Computed values

At the ωB97X-D3(BJ) level, gaseous SnCl3(dmae) (name: trichloro(2-dimethylaminoethoxo)tin) shows a Hirshfeld charge on the Sn atom of 0.56 e, a least positive Hirshfeld charge on one Cl atom of -0.22 e, a most positive Hirshfeld charge on one Cl atom of -0.19 e and a Hirshfeld charge on the 2-dimethylaminoethoxo ligand of 0.04 e.
According to ωB97X-D3(BJ), gaseous SnMeF3⁺ (doublet, cation of: trifluoro(methyl)tin) has a Hirshfeld charge on the Sn atom of 1.10 e, a Hirshfeld charge on the methyl ligand of 0.43 e, a Hirshfeld charge on each F atom of -0.17 e, a Hirshfeld spin population on the Sn atom of 0.18, a Hirshfeld spin population on the methyl ligand of 0.64 and a Hirshfeld spin population on each F atom of 0.06.
At the ωB97X-D3(BJ) level, gaseous SnMe3Br⁺ (doublet, cation of: bromotrimethyltin) shows a Hirshfeld charge on the Sn atom of 0.65 e, a least positive Hirshfeld charge on one methyl ligand of 0.06 e, a most positive Hirshfeld charge on one methyl ligand of 0.28 e, a Hirshfeld charge on the Br atom of -0.05 e, a Hirshfeld spin population on the Sn atom of 0.14 and a lowest Hirshfeld spin population on one methyl ligand of 0.04.
According to ωB97X-D3(BJ), gaseous SnH(OMe)⁺ (doublet, cation of: hydrido(methoxo)tin) has a Hirshfeld charge on the Sn atom of 0.95 e, a Hirshfeld charge on the lone H on the central Sn of 0.04 e, a Hirshfeld charge on the methoxo ligand of 0.01 e, a Hirshfeld spin population on the Sn atom of 0.54, a Hirshfeld spin population on the lone H on the central Sn of 0.22 and a Hirshfeld spin population on the methoxo ligand of 0.24.